DFT-HSE06 gives monoclinic ordered YHf₀.₅Ti₀.₅NO₂ (space group C2) a formation energy of -2.9 eV per atom. DFT-PBEsol predicts that orthorhombic Hf₂MoN₃ (space group Immm) has a formation energy of -1.4 eV per atom.